exchange reaction Pt(CH3)2F4(g) + Al(CH3)3(g) → Pt(CH3)3F3(g) + Al(CH3)2F(g) | PBE0-D3(BJ)//ωB97X-D3(BJ) (remark: not checked against measurements; a species has a lower, rearranged form) | enthalpy of reaction at 298 K -222.9 kJ mol⁻¹
gas-phase abstraction Mo((CH3)3CN)2(N(CH3)2)2 + OH → Mo(CH3C(CH2)(CH3)N)((CH3)3CN)(N(CH3)2)2 + H2O | ωB97M-V//ωB97X-D3(BJ) (remark: this method missed its lab check on transition metals' reaction enthalpies; a species has a lower, rearranged form) | enthalpy of reaction at 298 K -59.5 kJ mol⁻¹ | molar Gibbs energy change on reaction at 100 °C and a pressure of 1 bar -66.7 kJ mol⁻¹ | molar Gibbs energy change on reaction at 200 °C and a pressure of 1 bar -68.9 kJ mol⁻¹ | molar Gibbs energy change on reaction at 300 °C and a pressure of 1 bar -71.1 kJ mol⁻¹ | molar Gibbs energy change on reaction at 400 °C and a pressure of 1 bar -73.4 kJ mol⁻¹
homogeneous gas-phase protolytic reaction between Sn(CH3)4 and CH3CH2OH producing Sn(CH3CH2O)(CH3)3 and CH4 | r²SCAN-D4//ωB97X-D3(BJ) | enthalpy of reaction at 298 K -61.2 kJ mol⁻¹
gas-phase reaction MoH2Cp2 + SiH(NH2)3 → MoH3Cp + Si(NH2)3(cyclo[CHCHCHCHCH]), second reactant: a molecular model of a hydride on nitride; surface modeled: silicon nitride | PBE0-D3(BJ)//ωB97X-D3(BJ) (remark: not checked against measurements) | enthalpy of reaction at 298 K 300.2 kJ mol⁻¹
the gas-phase protolysis MoOF4 + H2O2 → MoO(OOH)F3 + HF | ωB97M-V//ωB97X-D3(BJ) (remark: this method missed its lab check on transition metals' reaction enthalpies) | enthalpy of reaction at 298 K 7.8 kJ mol⁻¹ | molar Gibbs energy change on reaction at 100 °C and a pressure of 1 bar 12.8 kJ mol⁻¹ | molar Gibbs energy change on reaction at 200 °C and a pressure of 1 bar 13.8 kJ mol⁻¹ | molar Gibbs energy change on reaction at 300 °C and a pressure of 1 bar 14.7 kJ mol⁻¹ | molar Gibbs energy change on reaction at 400 °C and a pressure of 1 bar 15.5 kJ mol⁻¹
the gas-phase insertion B(CH3)3 + SiHCl → CH3B(CH3)SiHClCH3 | ωB97M-V//ωB97X-D3(BJ) | enthalpy of reaction at 298 K -161.6 kJ mol⁻¹ | molar Gibbs energy change on reaction at 100 °C and a pressure of 1 bar -103.7 kJ mol⁻¹ | molar Gibbs energy change on reaction at 200 °C and a pressure of 1 bar -88.3 kJ mol⁻¹ | molar Gibbs energy change on reaction at 300 °C and a pressure of 1 bar -73.3 kJ mol⁻¹ | molar Gibbs energy change on reaction at 400 °C and a pressure of 1 bar -58.4 kJ mol⁻¹
the gas-phase ligand exchange Mo(CH2CHCH2)4 + Al(CH3)3 → Mo(CH2CHCH2)3(CH3) + Al(CH2CHCH2)(CH3)2 | r²SCAN-D4//ωB97X-D3(BJ) (remark: not checked against measurements) | enthalpy of reaction at 298 K 61.6 kJ mol⁻¹
exchange reaction WOCl4(g) + In(CH3)3(g) → WO(CH3)Cl3(g) + In(CH3)2Cl(g) | ωB97M-V//ωB97X-D3(BJ) (remark: not checked against measurements) | enthalpy of reaction at 298 K -65.3 kJ mol⁻¹ | molar Gibbs energy change on reaction at 100 °C and a pressure of 1 bar -65.9 kJ mol⁻¹ | molar Gibbs energy change on reaction at 200 °C and a pressure of 1 bar -66.5 kJ mol⁻¹ | molar Gibbs energy change on reaction at 300 °C and a pressure of 1 bar -67.0 kJ mol⁻¹ | molar Gibbs energy change on reaction at 400 °C and a pressure of 1 bar -67.6 kJ mol⁻¹
reaction of GeH4 with SiH2Cl2 to form GeH3SiHCl2 and H2 in the gas phase | ωB97M-V//ωB97X-D3(BJ) (remark: not checked against measurements) | enthalpy of reaction at 298 K 2.6 kJ mol⁻¹ | molar Gibbs energy change on reaction at 100 °C and a pressure of 1 bar 6.6 kJ mol⁻¹ | molar Gibbs energy change on reaction at 200 °C and a pressure of 1 bar 7.4 kJ mol⁻¹ | molar Gibbs energy change on reaction at 300 °C and a pressure of 1 bar 8.0 kJ mol⁻¹ | molar Gibbs energy change on reaction at 400 °C and a pressure of 1 bar 8.3 kJ mol⁻¹
the gas-phase oxidative addition RuCl2(CO)2 + CH4 → RuH(CH3)Cl2(CO)2 | PBE0-D3(BJ)//ωB97X-D3(BJ) (remark: the same calculation in ωB97M-V missed its lab check on transition metals' reaction enthalpies; a species has a lower, rearranged form) | enthalpy of reaction at 298 K 82.7 kJ mol⁻¹
gas-phase insertion TaH3Cp2 + GeH2 → TaH2(GeH3)Cp2 | PW6B95-D3(BJ)//ωB97X-D3(BJ) (remark: the same calculation in ωB97M-V missed its lab check on transition metals' reaction enthalpies) | enthalpy of reaction at 298 K -213.6 kJ mol⁻¹
bimolecular oxidative-addition reaction between Pt(CH3)2(g) and GeH4(g) producing PtH(GeH3)(CH3)2(g) | PW6B95-D3(BJ)//ωB97X-D3(BJ) (remark: the same calculation in ωB97M-V missed its lab check on transition metals' reaction enthalpies; a species has a lower, rearranged form; the bond is only partly broken in the product) | enthalpy of reaction at 298 K -72.0 kJ mol⁻¹
gas-phase ligand exchange PtH(CH3)2Cp + AlH3 → PtH2(CH3)Cp + AlH2(CH3) | ωB97M-V//ωB97X-D3(BJ) (remark: not checked against measurements) | enthalpy of reaction at 298 K -67.1 kJ mol⁻¹ | molar Gibbs energy change on reaction at 100 °C and a pressure of 1 bar -75.0 kJ mol⁻¹ | molar Gibbs energy change on reaction at 200 °C and a pressure of 1 bar -77.0 kJ mol⁻¹ | molar Gibbs energy change on reaction at 300 °C and a pressure of 1 bar -79.0 kJ mol⁻¹ | molar Gibbs energy change on reaction at 400 °C and a pressure of 1 bar -81.1 kJ mol⁻¹
vapor-phase conversion of GeCl2 and SiCl3 into GeCl and SiCl4 by an abstraction mechanism | PBE0-D3(BJ)//ωB97X-D3(BJ) | enthalpy of reaction at 298 K -40.7 kJ mol⁻¹
RhCl3 + CH3CH(CH3)OH → Rh(CH3CH(CH3)O)Cl2 + HCl (protonolysis, gas phase) | PW6B95-D3(BJ)//ωB97X-D3(BJ) (remark: the same calculation in ωB97M-V missed its lab check on transition metals' reaction enthalpies; a ground state's spin is unsure) | enthalpy of reaction at 298 K 6.5 kJ mol⁻¹
the gas-phase abstraction SiH(N(CH3)2)3 + F → SiH(N(CH2)(CH3))(N(CH3)2)2 + HF | PW6B95-D3(BJ)//ωB97X-D3(BJ) | enthalpy of reaction at 298 K -185.0 kJ mol⁻¹
the gas-phase protolysis Ta(NH2)Br4 + NH3 → Ta(NH2)2Br3 + HBr | r²SCAN-D4//ωB97X-D3(BJ) (remark: the same calculation in ωB97M-V missed its lab check on transition metals' reaction enthalpies) | enthalpy of reaction at 298 K 44.8 kJ mol⁻¹
gas-phase protonolysis of the In–Cp bond in CpIn by HCl, giving InCl + CpH | r²SCAN-D4//ωB97X-D3(BJ) | enthalpy of reaction at 298 K -25.0 kJ mol⁻¹
gas-phase abstraction Ru(C6H6)(chd) + F → Ru(cyclo[CH2CHCHCHCHCH])(C6H6) + HF, chd: 1,3-cyclohexadiene | PW6B95-D3(BJ)//ωB97X-D3(BJ) (remark: the same calculation in ωB97M-V missed its lab check on transition metals' reaction enthalpies) | enthalpy of reaction at 298 K -211.8 kJ mol⁻¹
vapor-phase conversion of CrO2Cl2 and SiH3 into CrO2Cl and SiH3Cl by an abstraction mechanism | r²SCAN-D4//ωB97X-D3(BJ) (remark: the same calculation in ωB97M-V missed its lab check on transition metals' reaction enthalpies) | enthalpy of reaction at 298 K -115.6 kJ mol⁻¹
WBr5 + HN(CH3)2 → W(N(CH3)2)Br4 + HBr (protonolysis, gas phase) | PW6B95-D3(BJ)//ωB97X-D3(BJ) (remark: the same calculation in ωB97M-V missed its lab check on transition metals' reaction enthalpies; strong spin-orbit coupling is left out) | enthalpy of reaction at 298 K -24.9 kJ mol⁻¹
vapor-phase conversion of RuH2(PF3)4 and CH3 into RuH(PF3)4 and CH4 by an abstraction mechanism | r²SCAN-D4//ωB97X-D3(BJ) (remark: the same calculation in ωB97M-V missed its lab check on transition metals' reaction enthalpies) | enthalpy of reaction at 298 K -106.9 kJ mol⁻¹
gas-phase reaction MoOCl4 + Si(OH)(CH3)(OSiH3)2 → Mo(OSi(CH3)(OSiH3)2)(OH)Cl4, second reactant: a molecular model of a silanol beside a methyl; surface modeled: a low-k organosilicate | r²SCAN-D4//ωB97X-D3(BJ) (remark: not checked against measurements) | enthalpy of reaction at 298 K -3.3 kJ mol⁻¹
the gas-phase protolysis MoHCp(CO)3 + HCOOH → Mo(HCOO)Cp(CO)3 + H2 | r²SCAN-D4//ωB97X-D3(BJ) (remark: the same calculation in ωB97M-V missed its lab check on transition metals' reaction enthalpies) | enthalpy of reaction at 298 K 12.5 kJ mol⁻¹